We ran r2SCAN on r2SCAN+rVV10 geometries on reacted Co(CO)3(NO) (turned into C3HCoNO4 (with H from the slab, on Si)) on Si(100)(2×1) with 0.5 ML OH and 0.5 ML H paired on each dimer, with OH confined to one side of the row (coverage 0.85 × 10¹⁴ cm⁻²) (remark: the surface is metastable, as it has a lower form; other products may be lower) and found that its vacuum level with the adsorbate relative to that of the adsorbate-free surface is 0.75 eV.
When the adsorbed product of the step N-Zr(NEtMe)3* + NH3 → N-Zr(NH2)(NEtMe)2* + HNEtMe (earlier: Zr(NEtMe)4 binds at N-H and loses NEtMe as HNEtMe) on β-Si3N4(0001) with 6.0 NH2 and 6.0 NH per nm² (coverage 0.67 per nm²) is calculated with r2SCAN on r2SCAN+rVV10 geometries (remark: the product may have lower forms), the vacuum level with the adsorbate relative to that of the adsorbate-free surface is 0.52 eV.
When reacted MeSH (split into CH3S (on Zr) and H (on O)) on bare monoclinic ZrO2(-111) (coverage 0.75 per nm²) is calculated with r2SCAN on r2SCAN+rVV10 geometries (remark: other products may be lower), the vacuum level with the adsorbate relative to that of the adsorbate-free surface is -0.24 eV.
When intact adsorbed SiMe3(NMe2) on Al2O3 (amorphous, bare surface) (coverage 0.90 × 10¹⁴ cm⁻²) is calculated with r2SCAN on r2SCAN+rVV10 geometries (remark: one small patch, and a learned potential made the glass; at best metastable, as a reacted form is lower), the vacuum level with the adsorbate relative to that of the adsorbate-free surface is -1.37 eV.
We ran r2SCAN on r2SCAN+rVV10 geometries on reacted HCl (split into Cl (with no bond to the surface) and H (on O)) on AlN(0001) with three OH and one H2O per four outermost Al atoms, one on each (coverage 1.00 × 10¹⁴ cm⁻²) (remark: the slab has an unscreened polarization field; the surface is metastable, as it has a lower form; other products may be lower) and found that its vacuum level with the adsorbate relative to that of the adsorbate-free surface is 0.96 eV.
We ran r2SCAN on r2SCAN+rVV10 geometries on the adsorbed product of the step Ta(NMe2)5 → Ta(NMe2)4* + NMe2* on clean anatase TiO2(101) (coverage 0.86 × 10¹⁴ cm⁻²) (remark: the product may have lower forms) and found that its vacuum level with the adsorbate relative to that of the adsorbate-free surface is -1.64 eV.
When the adsorbed product of the step O-Hf(NEtMe)3* + H2O → O-Hf(NEtMe)2(OH)* + HNEtMe (earlier: Hf(NEtMe)4 binds at O-H and loses NEtMe as HNEtMe) on hydroxylated (0001) slab of hexagonal La2O3 (OH coverage: 10.0 nm⁻²) (coverage 0.83 × 10¹⁴ cm⁻²) is calculated with r2SCAN on r2SCAN+rVV10 geometries (remark: one of several forms of this termination; the surface is metastable, as it has a lower form; the product may have lower forms), the vacuum level with the adsorbate relative to that of the adsorbate-free surface is 0.62 eV.
When reacted 1,3-dimethylimidazol-2-ylidene (turned into C5H8N2O (with O from the slab, with no bond to the surface)) on bare Cu2O(111) (coverage 0.81 per nm²) is calculated with r2SCAN on r2SCAN+rVV10 geometries (remark: another termination may be more stable; the surface is metastable, as it has a lower form; includes a rearrangement of the slab; other products may be lower), the vacuum level with the adsorbate relative to that of the adsorbate-free surface is -1.37 eV.
When reacted ZnEt2 (split into C2H5Zn (on O) and C2H5 (on Zn)) on hydroxyl-terminated wurtzite ZnO(0001) with bridging OH at a surface density of 5.6 nm⁻² (coverage 0.92 × 10¹⁴ cm⁻²) is calculated with r2SCAN on r2SCAN+rVV10 geometries (remark: the slab has an unscreened polarization field; other products may be lower), the vacuum level with the adsorbate relative to that of the adsorbate-free surface is 1.29 eV.
We ran r2SCAN on r2SCAN+rVV10 geometries on the adsorbed product of the step S-H* + WF6 → S-WF5* + HF on Ge(100)-(2×1), with one SH and one H on each dimer, and every SH on the same side of the row (coverage 0.78 per nm²) (remark: the product may have lower forms) and found that its vacuum level with the adsorbate relative to that of the adsorbate-free surface is 0.44 eV.
We ran r2SCAN on r2SCAN+rVV10 geometries on reacted 2,2,6,6-tetramethyl-3,5-heptanedione (enol) (turned into C12H23O2 (with CH3 from the slab, on Si)) on amorphous SiO2 terminated with 2.1 OSiMe3 and 2.1 OH per nm² (coverage 0.69 × 10¹⁴ cm⁻²) (remark: one small patch, and a learned potential made the glass; the surface is metastable, as it has a lower form; other products may be lower) and found that its vacuum level with the adsorbate relative to that of the adsorbate-free surface is 0.23 eV.
When the adsorbed product of the step O-Ta(NtBu)(NEt2)2* + H2O → O-Ta(NtBu)(NEt2)(OH)* + HNEt2 (earlier: Ta(NtBu)(NEt2)3 binds at O-H and loses NEt2 as HNEt2) on hydroxylated m-HfO2(-111) with terminal and bridging OH coverages of 2.3 and 2.3 nm⁻² (coverage 0.76 × 10¹⁴ cm⁻²) is calculated with r2SCAN on r2SCAN+rVV10 geometries (remark: the product may have lower forms), the vacuum level with the adsorbate relative to that of the adsorbate-free surface is -0.81 eV.